reaction C2H6* → 2 CH3* on Al-terminated γ-TiAl(110) by rev-vdW-DF2 (remark: this method missed its lab check) → activation barrier relative to the adsorbed reactant 2.82 eV, ETS relative to the gas-phase reactant 2.63 eV
bond scission of adsorbed CH3CC that gives CH2CC* and H* on molybdenum (110) by optB88-vdW//rev-vdW-DF2 (remark: the same calculation in rev-vdW-DF2 missed its lab check) → activation barrier relative to the adsorbed reactant 0.78 eV
RhCl(PF3)(ads) → RhCl(ads) + PF3(ads) on N-covered Rh(111), initial N coverage 6.0 atoms nm⁻², supercell area of 1.01 nm² by RPBE//rev-vdW-DF2 (remark: the layer has a lower arrangement that the search missed) → activation barrier relative to the adsorbed reactant 1.45 eV, ETS(covered) − ETS(clean), both relative to the gas phase 1.19 eV
the reaction HCOOH* → COOH* + H* on W(110) by r2SCAN+rVV10//rev-vdW-DF2 (remark: the same calculation in rev-vdW-DF2 missed its lab check) → activation barrier relative to the adsorbed reactant 0.47 eV, ETS relative to the gas-phase reactant -1.65 eV
reaction CHNH2* → CHNH* + H* on Si-terminated ZrSi2(021) (axes c < a < b) by r2SCAN+rVV10//rev-vdW-DF2 (remark: the same calculation in rev-vdW-DF2 missed its lab check) → activation barrier relative to the adsorbed reactant 0.89 eV
the reaction cyclo[C(CHC)CCHCHCH]* → cyclo[C(CHC)CCCHCH]* + H* on Ru(0001) by RPBE//rev-vdW-DF2 → activation barrier relative to the adsorbed reactant 0.67 eV
the reaction SiN* → N* + Si* on Co/Si-terminated CoSi(100) by r2SCAN+rVV10//rev-vdW-DF2 (remark: the same calculation in rev-vdW-DF2 missed its lab check; the saddle has no imaginary mode on a rigid slab; the slab's lower magnetic state isn't used) → activation barrier relative to the adsorbed reactant 0.97 eV
the reaction SiHI2* → SiHI* + I* on Si-terminated C49-TiSi2(021) (axes a < c < b) by RPBE//rev-vdW-DF2 (remark: the surface itself rearranges; the saddle has no imaginary mode on a rigid slab) → activation barrier relative to the adsorbed reactant 0.02 eV
reaction Rh(CH3CH(CH2)CH3)F2* → Rh(CH3CH(CH2)CH3)F* + F* on Al/Rh-terminated RhAl(110) by rev-vdW-DF2 (remark: this method missed its lab check; further bonds break past the saddle) → activation barrier relative to the adsorbed reactant 0.54 eV
reaction TiCp(NH)* → Ti(NH)* + (Cp)* on N/Ti-terminated TiN(100) by r2SCAN+rVV10//rev-vdW-DF2 (remark: the same calculation in rev-vdW-DF2 missed its lab check; may include the slab's own magnetism; the top lies below the separated reactants or products) → activation barrier relative to the adsorbed reactant 2.09 eV
SiIN(C(CH3)(NCH3))(CH3)(a) fragmentation to SiN(C(CH3)(NCH3))(CH3)(a) + I(a) on (011)-oriented IrSi with a terminating layer of Si (axes chosen so that b < a < c) by rev-vdW-DF2 (remark: this method missed its lab check) → activation barrier relative to the adsorbed reactant 0.42 eV
bond scission of adsorbed CHNH that gives CNH* and H* on copper (111) by r2SCAN+rVV10//rev-vdW-DF2 (remark: the same calculation in rev-vdW-DF2 missed its lab check) → activation barrier relative to the adsorbed reactant 1.00 eV
reaction C2H2* → 2 CH* on Si-terminated tetragonal MoSi2(112) precovered with 7.3 Si per nm², supercell area of 1.24 nm² by r2SCAN+rVV10//rev-vdW-DF2 (remark: the same calculation in rev-vdW-DF2 missed its lab check on clean surfaces' barriers; the surface itself rearranges; the layer rearranges into a lower form than its reference; the barrier may be too high, as the path starts above the reactants' lowest state; counts from the reactant's rearranged layer; the top may be too high, as its layer is in a higher form than the reactant's; the search may have missed a lower arrangement of the layer) → activation barrier relative to the adsorbed reactant 2.02 eV
reaction Ni(iPr-amd)* → Ni(CH3CH(CH3)NC(CH2)NCH(CH3)CH3)* + H* on Si-terminated NiSi2(111), iPr-amd: N,N'-diisopropylacetamidinate by optB88-vdW//rev-vdW-DF2 (remark: the same calculation in rev-vdW-DF2 missed its lab check; the barrier may be too low, as DFT didn't follow the whole path) → activation barrier relative to the adsorbed reactant 1.48 eV
elementary step AlH3Br* + * → AlH3* + Br* on Al3Ti(110) with Al termination by RPBE//rev-vdW-DF2 → activation barrier relative to the adsorbed reactant 0.30 eV
H-elimination step cyclo[CH2CH2CH2CHCH]* → cyclo[CH2CH2CHCHCH]* + H* on a NiSi(111) slab with Ni/Si termination by rev-vdW-DF2 (remark: this method missed its lab check) → activation barrier relative to the adsorbed reactant 1.17 eV, ETS relative to the gas-phase reactant -0.57 eV
the reaction SiHBr3* → SiBr3* + H* on Si-terminated Mo3Si(110) by r2SCAN+rVV10//rev-vdW-DF2 (remark: the same calculation in rev-vdW-DF2 missed its lab check; the barrier may be too low, as DFT didn't follow the whole path; it probably has a faster way to split) → activation barrier relative to the adsorbed reactant 0.49 eV, ETS relative to the gas-phase reactant -0.15 eV
Co(CH2CHCH2)(CO)(ads) → Co(CH2CHCH2)(ads) + CO(ads) on Co(0001) by RPBE//rev-vdW-DF2 → activation barrier relative to the adsorbed reactant 0.12 eV
Ta(NH)Cl4* decomposition to TaCl4* and NH* over the N-terminated (10-11) facet of epsilon-TaN by r2SCAN+rVV10//rev-vdW-DF2 (remark: the same calculation in rev-vdW-DF2 missed its lab check; a bond is so stretched that an adsorbate may be little more than its pieces; the barrier may be far too high, as the path may not begin at the reactant's lowest pose) → activation barrier relative to the adsorbed reactant 1.52 eV
reaction SiHCH3* → SiCH3* + H* on Ru/Si-terminated CsCl-type RuSi(110) by optB88-vdW//rev-vdW-DF2 (remark: the same calculation in rev-vdW-DF2 missed its lab check) → activation barrier relative to the adsorbed reactant 0.39 eV
fragmentation of adsorbed SiClCH3 into CH3 and SiCl adspecies on Si-terminated TaSi2(10-12) by RPBE//rev-vdW-DF2 (remark: a lower path, on which other bonds change too, may exist) → activation barrier relative to the adsorbed reactant 1.40 eV
the reaction IrH(PF3)3* → Ir(PF3)3* + H* on Al/Ir-terminated IrAl(110) by optB88-vdW//rev-vdW-DF2 (remark: the same calculation in rev-vdW-DF2 missed its lab check) → activation barrier relative to the adsorbed reactant 0.04 eV
splitting of adsorbed cyclo[CH(SiI2)CHCHCHCH] into surface-bound Cp and SiI2 fragments on the PtSi(011) slab terminated by silicon (cell edges b < a < c) by r2SCAN+rVV10//rev-vdW-DF2 (remark: the same calculation in rev-vdW-DF2 missed its lab check) → activation barrier relative to the adsorbed reactant 1.28 eV
the reaction SiIN(C(CH3)(NCH3))(CH3)* → SiN(C(CH3)(NCH3))(CH3)* + I* on Sc/Si-terminated ScSi(010) (axes c < a < b) by optB88-vdW//rev-vdW-DF2 (remark: the same calculation in rev-vdW-DF2 missed its lab check; the program warned about an electronic state; the barrier may be far too high, as the path may not begin at the reactant's lowest pose) → activation barrier relative to the adsorbed reactant 1.15 eV
the reaction Mo(CH3NCH2)(N(CH3)2)* → Mo(N(CH3)2)* + CH3NCH2* on Mo/N-terminated β-Mo2N(001) by r2SCAN+rVV10//rev-vdW-DF2 (remark: the same calculation in rev-vdW-DF2 missed its lab check; the saddle has no imaginary mode on a rigid slab) → activation barrier relative to the adsorbed reactant 1.31 eV
elementary step CH3* + * → CH2* + H* on RuAl(100) with Al termination by optB88-vdW//rev-vdW-DF2 (remark: the same calculation in rev-vdW-DF2 missed its lab check) → activation barrier relative to the adsorbed reactant 2.04 eV
the reaction CH3N(C)CH2* → CH3NC* + CH2* on Al/Co-terminated CoAl(110) by rev-vdW-DF2 (remark: this method missed its lab check; the program warned about an electronic state) → activation barrier relative to the adsorbed reactant 0.94 eV
elementary step CH3CH* + * → CH2CH* + H* on θ-CuAl2(001) with Al termination by r2SCAN+rVV10//rev-vdW-DF2 (remark: the same calculation in rev-vdW-DF2 missed its lab check) → activation barrier relative to the adsorbed reactant 1.41 eV
elementary step SiHCl2* + * → SiHCl* + Cl* on NbSi2(10-12) with Si termination by optB88-vdW//rev-vdW-DF2 (remark: the same calculation in rev-vdW-DF2 missed its lab check) → activation barrier relative to the adsorbed reactant 0.22 eV
reaction Si(CH3)(OC(CH3)(CHC(CH3)(O)))* → acac* + SiCH3* on Ir(111), acac: acetylacetonate by optB88-vdW//rev-vdW-DF2 (remark: the same calculation in rev-vdW-DF2 missed its lab check) → activation barrier relative to the adsorbed reactant 0.63 eV
SiCl2N(CH3)2* → SiClN(CH3)2* + Cl* on the Si-terminated tetragonal WSi2(112) surface by optB88-vdW//rev-vdW-DF2 (remark: the same calculation in rev-vdW-DF2 missed its lab check) → activation barrier relative to the adsorbed reactant 0.26 eV
reaction Si2H6* → 2 SiH3* on Si-terminated CoSi2(111) precovered with 3.6 CO per nm², supercell area of 1.12 nm² by optB88-vdW//rev-vdW-DF2 (remark: the same calculation in rev-vdW-DF2 missed its lab check on clean surfaces' barriers) → activation barrier relative to the adsorbed reactant 1.27 eV, reverse barrier height, Eb,rev, from products at infinite separation on the surface 1.93 eV, ETS relative to the gas-phase reactant 0.76 eV, ETS(covered) − ETS(clean), both relative to the gas phase 0.32 eV